At the LDA level, polar orthorhombic (Pca21) Hf0.5Zr0.5O2 with Sr on 3.12% of the cation sites and compensating vacancies on 1.56% of the O sites (stress-free, one quasi-random Zr16Hf15SrO63 cell, uniform polarization reversal through the tetragonal structure) (remark: not checked against measurements) shows a switching barrier of 49.0 meV per formula unit, an energy of the reversed state relative to the start, with the dopants left in place of 27.2 meV per formula unit and a spontaneous polarization (half the charge switched along c) of 51.0 μC/cm².

According to r²SCAN+rVV10, wurtzite Al$_{0.75}$Sc$_{0.25}$N doped with 16.7% La on the cation sites (stress-free, one quasi-random Al28Sc12La8N48 cell, uniform polarization reversal through the layered hexagonal structure) (remark: not checked against measurements) has a switching barrier of 182.5 meV per formula unit, an energy of the reversed state relative to the start, with the dopants left in place of -7.7 meV per formula unit and a spontaneous polarization (half the charge switched along c) of 104.2 μC/cm².